Computed values

gas-phase dissociative ionization e⁻ + AlMe(OiPr) → AlMe + OiPr⁺ (rearranged) + 2 e⁻ by B2GP-PLYP-D3(BJ)//ωB97X-D3(BJ) (remark: not checked against measurements) => thermochemical threshold at 0 K 9.11 eV
aqueous half-reaction [Cu(C3H4N2)(H2O)5]²⁺ + e⁻ ⇌ [Cu(C3H4N2)(H2O)3]⁺ + 2 H2O, ligand, in any protonation state: pyrazole by ωB97M-V/SMD//B3LYP-D4 with 12 explicit outer waters (remark: the method's mean absolute error on like measurements is 0.19 V) => standard electrode potential relative to the standard hydrogen electrode (SHE) 0.38 V
gas-phase reaction Hf(OMe)4(NHMe2) → Hf(OMe)4 + HNMe2 by CCSD(T)//PBE0-D3(BJ) (remark: not checked against measurements) => BDE at 298 K 77.3 kJ mol⁻¹
gas-phase reaction e + SiF → F⁺ + Si + 2e by CCSD(T)//ωB97X-D3(BJ) (remark: not checked against measurements) => thermochemical threshold at 0 K 23.37 eV
isolated neutral Zr–Ag diatomic system, lowest electronic state found, spin-unrestricted by scalar-relativistic r2SCAN => expectation value of the total spin-squared operator S² at r = 0.3 Å 0.77, expectation value of the total spin-squared operator S² at r = 0.35 Å 3.76, expectation value of the total spin-squared operator S² at r = 0.4 Å 3.75, expectation value of the total spin-squared operator S² at r = 0.45 Å 1.08, expectation value of the total spin-squared operator S² at r = 0.5 Å 3.77, expectation value of the total spin-squared operator S² at r = 0.6 Å 8.75
dissociation of adsorbed Mo(cyclo[CCHCHCHCHCH]) into Mo* and cyclo[CCHCHCHCHCH]* on Mo(110) by harmonic transition-state theory on r2SCAN+rVV10//rev-vdW-DF2 (remark: the same calculation in rev-vdW-DF2 missed its lab check on barriers) => log₁₀ of the forward rate constant k$_{f}$ (s⁻¹) at 200 °C 6.1, log₁₀ of the forward rate constant k$_{f}$ (s⁻¹) at 300 °C 7.3, log₁₀ of the forward rate constant k$_{f}$ (s⁻¹) at 400 °C 8.2, log10 of the reverse rate coefficient in s⁻¹ per surface site at 300 °C, for unit coverages of the reacting species 11.9
wurtzite AlN, mercury substitutional on aluminum (Hg$_{Al}$), in its lowest form at each charge by HSE06 (remark: not checked against measurements) => formation energy change ΔE$_{form}$ at the VBM for defect charge -1 and a -1.5% hydrostatic change in cell volume 232 meV, formation energy change ΔE$_{form}$ at the VBM for defect charge -1 and a +1.5% hydrostatic change in cell volume -227 meV, E$_{form}$(ε$_{biax}$ = -2%) − E$_{form}$(ε$_{biax}$ = 0), (001) plane, q = -1, E$_{F}$ = E$_{V}$ 570 meV, E$_{form}$(ε$_{biax}$ = +2%) − E$_{form}$(ε$_{biax}$ = 0), (001) plane, q = -1, E$_{F}$ = E$_{V}$ -600 meV, change in defect formation energy at -1% strain under uniaxial stress along [100] for charge state -1, most favorable orientation, Fermi level at the VBM 106 meV, change in defect formation energy at +1% strain under uniaxial stress along [100] for charge state -1, most favorable orientation, Fermi level at the VBM -110 meV
isolated neutral He–Bi diatomic system, lowest electronic state found, relative to the separate atoms by scalar-relativistic CCSD(T) (remark: not checked against measurements) => interaction energy at a separation of 0.1 Å 10044.0 eV, interaction energy at a separation of 0.125 Å 6829.3 eV, interaction energy at a separation of 0.15 Å 4852.1 eV, interaction energy at a separation of 0.2 Å 2708.2 eV, interaction energy at a separation of 0.25 Å 1685.6 eV, interaction energy at a separation of 0.3 Å 1124.8 eV